Calculated properties

ordered MoS₁.₅Se₀.₅, freestanding sheet, in-plane strain: +0.5%, biaxial by DFT-HSE06 (remark: doubtful) -> E_vac − E_CBM 4.33 eV
Sc₂SSe₂, freestanding sheet by DFT-PBE -> E_vac − E_CBM 5.05 eV
ordered Hf₀.₅Ti₀.₅S₂, freestanding sheet, in-plane strain: +3%, biaxial by DFT-PBEsol -> E_vac − E_CBM 5.70 eV
WTe₂, freestanding sheet by DFT-PBE -> E_vac − E_CBM 3.61 eV
ordered Sn₀.₅Ge₀.₅S, freestanding sheet by DFT (LDA) -> E_vac − E_CBM 4.14 eV
GeSb₂Te₄, freestanding sheet by DFT-PBE (remark: doubtful) -> E_vac − E_CBM 4.57 eV
Y2S3, sheet by DFT-PBE -> E_vac − E_CBM 4.55 eV
Zr2Se3S, sheet, +3% biaxial strain in its plane by MS2 (remark: doubtful) -> E_vac − E_CBM 5.12 eV
ordered W₀.₅Mo₀.₅S₂, freestanding sheet, uniaxial strain ε_xx = +0.8%, x ∥ shortest lattice vector by DFT-PBEsol -> E_vac − E_CBM 4.09 eV
GeBiSbSe₄, freestanding sheet by HSE06@PBE -> E_vac − E_CBM 4.63 eV
ZnSnO₂, freestanding sheet by HSE06@PBE -> E_vac − E_CBM 2.61 eV
HfZrN2Br2, sheet, +1.5% uniaxial strain in its plane, at right angles to a shortest lattice vector by DFT-r2SCAN -> E_vac − E_CBM 4.37 eV
MoSeTe, sheet by DFT (LDA) (remark: doubtful) -> E_vac − E_CBM 3.59 eV
ordered MoS₀.₅Se₁.₅, freestanding sheet, uniaxial strain ε_xx = +2%, x ∥ shortest lattice vector by DFT-PBE (remark: doubtful) -> E_vac − E_CBM 3.93 eV
ZrSn₃S₈, freestanding sheet, in-plane strain: -1.2%, biaxial by DFT-HSE06 -> E_vac − E_CBM 5.58 eV
GeTe, freestanding sheet, in-plane strain: -1%, biaxial by WC -> E_vac − E_CBM 3.50 eV
ordered GaSe₀.₅S₀.₅, freestanding sheet by DFT-PBEsol (remark: doubtful) -> E_vac − E_CBM 3.68 eV
GeSSe, freestanding sheet by DFT-PBE (remark: doubtful) -> E_vac − E_CBM 5.90 eV
SbBiSeTe₂, freestanding sheet by DFT-HSE06 (remark: doubtful) -> E_vac − E_CBM 4.27 eV
WSSe, freestanding sheet, in-plane strain: +1.5%, biaxial by DFT-PBE (remark: doubtful) -> E_vac − E_CBM 4.32 eV
Bi₂InSbTe₆, freestanding sheet, in-plane strain: +1.5%, biaxial by PW91 (remark: doubtful) -> E_vac − E_CBM 4.98 eV
MoO₃, freestanding sheet, in-plane strain: +2%, biaxial by HSE06@PBE -> E_vac − E_CBM 6.16 eV
CdSnBr₆, freestanding sheet by LDA+U -> E_vac − E_CBM 5.15 eV
ordered In₀.₅Ga₀.₅Se₀.₅Te₀.₅, freestanding sheet by rSCAN (remark: doubtful) -> E_vac − E_CBM 3.50 eV
Bi₅SbTe₉, freestanding sheet, in-plane strain: -1%, biaxial by DFT (LDA) -> E_vac − E_CBM 4.51 eV
SnS, freestanding sheet, uniaxial Δa/a_0 = +3.2% at fixed transverse dimensions, with a the shortest lattice vector by DFT-HSE06 (remark: doubtful: the k-points may have missed a band edge, or a crossing of bands) -> E_vac − E_CBM 3.10 eV
SnO, freestanding sheet, uniaxial Δa/a_0 = +4.8% at fixed transverse dimensions, with a the shortest lattice vector by DFT-r2SCAN -> E_vac − E_CBM 2.37 eV
Bi₂Te₂S, freestanding sheet by DFT-r2SCAN -> E_vac − E_CBM 4.52 eV
SnPtSe₄, freestanding sheet, in-plane strain: +2%, biaxial by DFT (LDA) -> E_vac − E_CBM 4.99 eV
ordered In₀.₇₅Ga₀.₂₅Se₀.₇₅S₀.₂₅, freestanding sheet by DFT-PBEsol (remark: doubtful) -> E_vac − E_CBM 4.45 eV
PtZrTiS₆, freestanding sheet by PW91 -> E_vac − E_CBM 5.29 eV
SnGeBi4Te8, sheet by DFT-PBE -> E_vac − E_CBM 4.30 eV